rhombohedral Al3WTi2 in R-3m was studied in DFT (PBEsol), where its mean density of states in a window of roughly ±0.2 eV centred on EF equals 0.752 states/eV per atom, its polycrystalline shear modulus in the Voigt-Reuss-Hill approximation equals 97.59 GPa, its Hill Young's modulus EH equals 239.0 GPa, its elastic stiffness coefficient c11 equals 258.1 GPa, its elastic stiffness coefficient c12 equals 78.21 GPa and its elastic stiffness coefficient c13 equals 84.66 GPa.
trigonal SnTi2Ba3O9 in P-3m1 was studied in PET-OMAD-S (machine-learned potential), where its elastic stiffness coefficient c44 equals 98.54 GPa, its Poisson's ratio (Voigt–Reuss–Hill average) equals 0.237, its vL (polycrystal) equals 6.752 km/s, its transverse sound velocity vt of the polycrystalline aggregate equals 3.962 km/s and its Debye characteristic temperature from elastic data equals 555.5 K.
Within hybrid DFT (HSE06), tetragonal Al2Os2LaB in P4/mmm is found to have a mean density of states in a window of roughly ±0.2 eV centred on EF of 0.266 states/eV per atom.
trigonal PtK2C2 in P-3m1 was studied in DFT (r2SCAN), where its average volume per atom equals 24 Å³/atom.
orthorhombic NiIrGeSi in Pmc21 was studied in DFT (PBEsol), where its lowest optical-branch frequency at the BZ center (negative for an imaginary mode) equals 107.8 1/cm.
NaAgCdSnO4 in I-4 was studied in DFT (PBEsol), where its elastic stiffness coefficient c44 equals 8.99 GPa and its Poisson's ratio (Voigt–Reuss–Hill average) equals 0.434.
orthorhombic AgPtCd2 in Pmmm was studied in DFT (r2SCAN), where its average volume per atom equals 18 Å³/atom.
Within Tersoff (force field), wurtzite GaN in P63mc (+3% biaxial strain in the (10-10) plane, other dimensions held) is found to have a lowest optical-branch frequency at the BZ center (negative for an imaginary mode) of 155.4 1/cm.